Computed values

| Crystal | Space group | System | Functional | Remark | Result |
|---|---|---|---|---|---|
| Hf2NiZnN | P4/nmm | (100) surface, 8.5 Å film | HSE06 | - | calculated bandgap 0.00 eV |
| NbWTe4 | P-3m1 | neutral Nb vacancy, 48-atom cell | HSE06 | doubtful: the cells may differ in a second way, such as a distortion that only some of them made, so their differences needn't come from the stated change | average DOS within approximately ±0.4 eV of the Fermi level 0.310 states/eV per atom |
| ordered GaTe0.5Se0.5 | - | neutral Ga antisite on the Te site in a sheet, 32-atom cell | HISS | doubtful | electron affinity 4.73 eV |
| Ca2RuZn3 | R-3m | neutral Ca antisite on the Ru site, 24-atom cell, from the pure elements | HSE06 | doubtful: it includes the strain energy of another functional's geometry | formation energy 2.46 eV |
| Ti2WRh (110) | P4/mmm | 6.6 Å film | PBEsol | - | E_surf 2.73 J/m² |
| LaNiSi2 (11-20) | R-3m | 5.9 Å film | HSE06 | - | electron work function 3.56 eV |
| Ag4MnCoAl2S8 | C2 | - | MACE-MPA-0 (machine-learned potential) | - | B0 60 GPa |
| ordered Sc2S0.5Te2.5 | P-1 | Se incorporated on the Te sublattice (site 1 of 3), 1 in 15 | r²SCAN | - | average DOS within approximately ±0.4 eV of the Fermi level 0.207 states/eV per atom |
| Zr2CoGe2 (010) | C2/m | 7.9 Å film | HSE12s | - | electron work function 4.29 eV |
| NiRhF6 | R-3 | - | r²SCAN | - | largest single-site spin moment (m_max) 1.806 Bohr magnetons |
| Hf4ZrS8Te2 | P3m1 | Se incorporated on the S sublattice (site 2 of 8), 1 in 24 | HSE06+D3(BJ) | - | energy of substitution 0.52 eV |
| ZrBr2I2 | C2/c | - | PET-OMat-S+D3(BJ) (machine-learned potential) | - | volume 36.1 Å3/atom |